{"formula": "fcc yttrium(II) hydride", "case": "cell and coordinates from the r²SCAN meta-GGA", "xc": "PBEsol + Boltzmann transport with a constant relaxation time", "remark": "the same calculation in r2SCAN missed its lab check on Hall coefficients for a constant mean free path", "ordinary low-field Hall coefficient RH at 295 K (negative for electrons) [×10⁻¹⁰ m³/C]": -0.057}
{"formula": "amorphous In-Ga-Zn-O (In:Ga:Zn = 2:1:1)", "case": "Zn atom (neighbours O at 1.94, 2.04 and 2.06 Å; H at 1.65 Å; nearest metal Zn at 2.82 Å; 1.65 Å from the defect) at an O vacancy holding one H (charge +1; as H on metal; the missing O was bonded to 2 In and 2 Zn; nearest metals Zn at 1.8 Å, Zn at 2.0 Å, In at 2.3 Å, In at 2.6 Å and Ga at 3.4 Å)", "xc": "r2SCAN meta-GGA", "remark": "not checked against measurements; a learned potential made the glass; without the cell's charged background, about 0.2 eV higher per unit of positive charge; with the core hole its sign may differ", "Zn 1s binding energy shift in the initial-state approximation, relative to the Zn mean in the pristine film [eV]": 1.20, "Zn 1s binding energy shift without final-state effects, relative to the same atom in the absence of the defect [eV]": 0.74}
{"formula": "wurtzite gallium mononitride", "sg": "P6_3mc, No. 186", "case": "substitutional F impurity at the N site, charge state +2, free-carrier scattering neglected, defect concentration 1 × 10²⁰ cm⁻³, directionally averaged", "xc": "HSE06 (partly with r²SCAN force constants) + T-matrix and Boltzmann transport", "remark": "the same calculation in r2SCAN missed its lab check on dopants that give free carriers", "phonon thermal conductivity at 300 K with the defect's mass mismatch but unchanged force constants [W/m-K]": 238}
{"formula": "cubic carbon", "sg": "Fd-3m, No. 227", "case": "stretched along [100] with all other stress components relaxed to a constant 4 GPa hydrostatic pressure, stress and strain in excess of their hydrostatic values", "xc": "DFT (PBEsol)", "tensile Cauchy stress σ at a strain of 15% [GPa]": 136.1, "tensile Cauchy stress σ at a strain of 17.5% [GPa]": 153.2, "tensile Cauchy stress σ at a strain of 20% [GPa]": 168.4, "tensile Cauchy stress σ at a strain of 22.5% [GPa]": 181.4, "tensile Cauchy stress σ at a strain of 25% [GPa]": 192.8, "tensile Cauchy stress σ at a strain of 27.5% [GPa]": 202.5}
{"formula": "gaseous AlCl2(NEt2)", "xc": "PBE0-D3(BJ)", "molecular dipole [D]": 2.50, "highest occupied molecular orbital (HOMO) energy [eV]": -6.80, "theoretical H-L gap [eV]": 5.98, "ZPE [kJ mol⁻¹]": 375.0, "absolute entropy at 298 K (standard state) [J/(mol K)]": 438, "harmonic vibrational frequency of the most intense IR band [cm^-1]": 608}
{"formula": "gas-phase reaction Al(CH3)3 + cyclo[NHSiH2NHSiH2] → Al(cyclo[NSiH2NHSiH2])(CH3)2 + CH4", "case": "second reactant: a molecular model of a silazane ring of two Si; surface modeled: silicon nitride", "xc": "transition-state theory with Eckart tunneling on ωB97M-V//ωB97X-D3(BJ)", "remark": "not checked against measurements; a structure keeps a stray imaginary mode", "log₁₀[k∞(100 °C)/(cm³ molec⁻¹ s⁻¹)]": -16.1, "log₁₀[k∞(200 °C)/(cm³ molec⁻¹ s⁻¹)]": -15.8, "log₁₀[k∞(300 °C)/(cm³ molec⁻¹ s⁻¹)]": -15.6, "log₁₀[k∞(400 °C)/(cm³ molec⁻¹ s⁻¹)]": -15.5}
{"formula": "gas-phase reaction CdBr → Cd + Br", "xc": "a collision-limit estimate on ωB97M(2)//PBE0-D3(BJ)", "remark": "not checked against measurements", "log10 k∞ (s⁻¹), upper bound, 200 °C": -2.5, "log10 k∞ (s⁻¹), upper bound, 300 °C": 0.3, "log10 k∞ (s⁻¹), upper bound, 400 °C": 2.3}
{"formula": "Ta3Sn", "sg": "Pm-3n", "case": "r2SCAN structure", "xc": "PBEsol + Boltzmann transport with a constant mean free path", "remark": "not checked against measurements", "[ρ(B) − ρ(0)]/ρ(0) (orbital, B ⊥ J, mean of three axes, Bλ = 100 T nm) [%]": 1.6, "[ρ(B) − ρ(0)]/ρ(0) (orbital, B ⊥ J, mean of three axes, Bλ = 1000 T nm) [%]": 49, "orbital Δρ∥/ρ0 averaged over three axes at Bℓ = 100 T·nm [%]": 0.63, "orbital Δρ∥/ρ0 averaged over three axes at Bℓ = 1000 T·nm [%]": 13}